Calculated properties

BaCuScS$_{3}$ (#63) by r²SCAN => electron Frohlich coupling 1.55, electron polaron binding 55 meV, electron polaron mass 0.98 m_e, hole Frohlich coupling 1.60, hole polaron binding 57 meV, hole polaron mass 1.0 m_e
Hf$_{3}$SnO$_{8}$ (#3) by r²SCAN => electron Frohlich coupling 2.58, electron polaron binding 205 meV, electron polaron mass 1.9 m_e, mean longitudinal polar phonon 77 meV
zinc-blende indium phosphide (#216) by r²SCAN+rVV10 and r²SCAN => electron Frohlich coupling 0.120, electron polaron binding 5.1 meV, electron polaron mass 0.080 m_e, hole Frohlich coupling 0.291, hole polaron binding 12 meV, hole polaron mass 0.52 m_e
V$_{4}$Co$_{5}$As$_{5}$ (#82) by r²SCAN => electron Frohlich coupling 0.256, electron polaron binding 12 meV, electron polaron mass 1.1 m_e, mean longitudinal polar phonon 46 meV